Simulation summary

1. Ca2MgSi2 (P4/mbm, no. 127): DFT (r2SCAN) interband ε2 (3 eV) 14, interband ε2 (5 eV) 5.4
2. La4RuPt2 (Pbam, no. 55): DFT (r2SCAN) mean Bader basin volume (La) 24.8 Å³, mean Bader basin volume (Ru) 31.3 Å³, mean Bader basin volume (Pt) 34.8 Å³
3. YGe (Cmcm, no. 63): DFT (r2SCAN) resistivity times mean free path along worst axis 32.0 ×10⁻¹⁶ Ω m², spin polarisation of current -4 %
4. La2AgIn (P4/mmm): DFT (r2SCAN) width of hyperbolic range 0.00 eV, mean interband ε2 from 800 to 2500 nm 33
5. Mg4Ag4Zn3 (I4/mmm, no. 139): DFT (r2SCAN) plasma frequency 7.12 eV, rms Fermi velocity 11.2 ×10⁵ m/s, resistivity times mean free path 11.5 ×10⁻¹⁶ Ω m², lowest plasma frequency 6.46 eV, highest plasma frequency 7.43 eV, resistivity times mean free path along best axis 10.3 ×10⁻¹⁶ Ω m²
6. Sc5BS4 (I4/m, no. 87): DFT (r2SCAN) reflectance (450 nm) 29 %, reflectance (550 nm) 33 %, reflectance (633 nm) 35 %, reflectance (650 nm) 35 %
7. Fe2HfGe (Fm-3m, no. 225): hybrid DFT (HSE06) computed band gap 0.74 eV
8. Ti3Ir2Au (P4/mmm): DFT (r2SCAN) net moment 0.27 μB/atom
9. BaNi5InP2 (P4/mmm, no. 123): DFT (r2SCAN) reflectance (450 nm) 43 %, reflectance (550 nm) 50 %, reflectance (633 nm) 52 %, reflectance (650 nm) 52 %
10. NaTl2MoF6 (Fm-3m): r2SCAN+U electron density of states mass 0.68 m_e, effective density of conduction states at 300 K 1.4e+19 per cm³, distance to the next conduction band of its spin 1.15 eV, distance to the conduction bottom of the other spin 0.13 eV, hole mass 10 m_e, hole density of states mass 19 m_e
11. ScCu5Zn7 (Imm2): DFT (r2SCAN) plasma frequency 4.44 eV, rms Fermi velocity 5.14 ×10⁵ m/s, resistivity times mean free path 14.1 ×10⁻¹⁶ Ω m², lowest plasma frequency 4.35 eV, highest plasma frequency 4.51 eV, resistivity times mean free path along best axis 13.6 ×10⁻¹⁶ Ω m²
12. EuNiIn2 (Cmcm, no. 63): DFT (r2SCAN) electrons per atom (filled shells, Eu 5d) 1.8, band centre from the Fermi level (filled shells, Eu 5d) -2.77 eV, electrons per atom (filled shells, Eu 4f) 6.8, band centre from the Fermi level (filled shells, Eu 4f) -0.31 eV, electrons per atom (filled shells, Ni 3d) 8.9, band centre from the Fermi level (filled shells, Ni 3d) -1.60 eV
13. Ba3Al2Si4 (C2/m): DFT (r2SCAN) mean Bader basin volume (Ba) 28.8 Å³, mean Bader basin volume (Al) 14.6 Å³, mean Bader basin volume (Si) 31.5 Å³
14. NdRu4Sb12 (Im-3, no. 204): DFT (r2SCAN) mean Bader charge (Nd) 1.63 e, mean Bader charge (Ru) -0.54 e, mean Bader charge (Sb) 0.04 e
15. C13H13NO5 (Pc, no. 7): r2SCAN+rVV10 electron density of states mass 5.7 m_e, effective density of conduction states at 300 K 3.4e+20 per cm³, distance to the next conduction band 0.00 eV, hole mass 9.5 m_e, hole density of states mass 8.3 m_e, effective density of valence states at 300 K 6e+20 per cm³
16. Zr3Rh2Sn3 (P-62m, no. 189): DFT (r2SCAN) electrons per atom (filled shells, Sn 5p) 2.8, band centre from the Fermi level (filled shells, Sn 5p) -3.35 eV
17. BaCdGe (P63/mmc): DFT (r2SCAN) colour CIELAB (L*) 73, colour CIELAB (a*) 5, colour CIELAB (b*) 8, colour CIELAB (C*) 9
18. LiCd4F10 (C2/m): DFT (r2SCAN) field gradient Vzz (Li) -0.149 ×10²¹ V/m², field gradient's asymmetry (Li) 0.84, quadrupole coupling size (Li) 0.144 MHz, highest NQR line (Li) 0.080 MHz
19. Pt2InS3 (P-3m1, no. 164): DFT (r2SCAN) colour CIELAB (L*) 67, colour CIELAB (a*) -2, colour CIELAB (b*) -4, colour CIELAB (C*) 4
20. BeGeAsP (I2_12_12_1, no. 24): r2SCAN + spin-orbit coupling r2SCAN gap with the coupling 0.91 eV
21. ZrPdSi3 (P2/m, no. 10): DFT (r2SCAN) bulk modulus 143 GPa
22. Rb3Ag2RhCl9 (P-3m1): hybrid DFT (HSE06) sizes of the largest moments within atomic spheres (Ag) 0.15 μB, sizes of the largest moments within atomic spheres (Cl) 0.13 μB
23. Cu2InGaSe4 (I-4): DFT (r2SCAN) mean electron mass 0.07 m_e
24. C4H4CdCl2N6 (C2/c, no. 15): r2SCAN+rVV10 mean Bader basin volume (Cd) 15.4 Å³, mean Bader basin volume (C) 8.9 Å³, mean Bader basin volume (N) 13.3 Å³, mean Bader basin volume (H) 5.3 Å³, mean Bader basin volume (Cl) 32.1 Å³
25. Hf2MnIr (P4/mmm, no. 123): DFT (r2SCAN) interband ε2 (3 eV) 23, interband ε2 (5 eV) 9.9
26. ZrCoPdAl (F-43m, no. 216): DFT (r2SCAN) electrons per atom (filled shells, Al 3p) 2.5, band centre from the Fermi level (filled shells, Al 3p) -3.17 eV
27. K3ScGe2O7 (P63/mmc): DFT (r2SCAN) electrons per atom (filled shells, K 3p) 6.0, band centre from the valence band top (filled shells, K 3p) -11.94 eV, electrons per atom (filled shells, Sc 3d) 1.2, band centre from the valence band top (filled shells, Sc 3d) -2.52 eV, electrons per atom (filled shells, Ge 4s) 0.5, band centre from the valence band top (filled shells, Ge 4s) -6.86 eV
28. Ca2SBr2 (R-3m): r2SCAN+rVV10 computed band gap 3.87 eV
29. Rb4MgBr6 (R-3c, no. 167): r2SCAN+rVV10 shifted to the HSE06 gap onset of direct absorption at 1 per μm 5.31 eV, computed onset above band gap 0.03 eV, onset of direct absorption at 10 per μm 6.16 eV, direct absorption at 589 nm 0.00 per μm, efficiency of an ideal solar cell 0.5 μm thick by direct absorption 0.0 %
30. Y4CuGe8 (Pmm2, no. 25): DFT (r2SCAN) resistivity times mean free path along worst axis 106 ×10⁻¹⁶ Ω m²
31. Mg2Ni3Ge2 (R3m, no. 160): DFT (r2SCAN) electrons per atom (filled shells, Ni 3d) 9.0, band centre from the Fermi level (filled shells, Ni 3d) -2.15 eV, electrons per atom (filled shells, Ge 4s) 1.6, band centre from the Fermi level (filled shells, Ge 4s) -9.43 eV, electrons per atom (filled shells, Ge 4p) 3.6, band centre from the Fermi level (filled shells, Ge 4p) -3.86 eV
32. CoPd7 (Fm-3m, no. 225): DFT (r2SCAN) field gradient Vzz (Co) 0.00 ×10²¹ V/m²